r2SCAN on r2SCAN+rVV10 geometries predicts that a C atom (bonded to H and 2 C; one of 5 alike) of intact adsorbed aniline on Mo(110)-(2×1) with 0.5 ML of O in threefold hollow sites (coverage 0.89 per nm²) has a Bader atomic charge q(C) in the electronic ground state of -0.01 e, a final-state Bader charge of C, including the core-hole charge of -1.24 e, an extra electrons in the adsorbate's Bader volumes with the core hole relative to the ground state (overestimate of charge transfer) of 0.61 and a difference between the highest and lowest initial-state C 1s shifts of like atoms of 0.19 eV.

r2SCAN+rVV10 with PBEsol's Born charges and ε∞ predicts that perovskite BaSnO3 ((001) film at -3% biaxial strain, space group I4/mcm, pseudocubic axes a ≤ b, single domain at 0 K and fixed strain) (remark: not checked against measurements) has a ΔD/(ε_0 ΔE) normal to the film between E = ±1 MV/cm of 21.7, an induced out-of-plane polarisation at a field of 1 MV/cm of 1.83 μC/cm² and an out-of-plane energy storage density at 1 MV/cm of 0.91 J/cm³.

r2SCAN+rVV10 predicts that the etch step (*C)2SiF2 + HF(g) → (*C)SiF3 + *CH (HF breaking the Si-C back bond; once the site has reacted with 1 HF) on 4H-SiC(0001):H (1 H per top Si) (0.98 nm² cell) (remark: this method missed its lab check on barriers; on the hexagonally stacked one of this polytype's two terraces; other bonds change too) has a ΔE‡_rev of 2.79 eV.

CCSD(T)//ωB97X-D3(BJ) gives dissociative electron attachment to gas-phase SeH(vinyl) yielding C₂H₃⁻ and neutral SeH (remark: not checked against measurements) a thermochemical threshold at 0 K of 2.40 eV.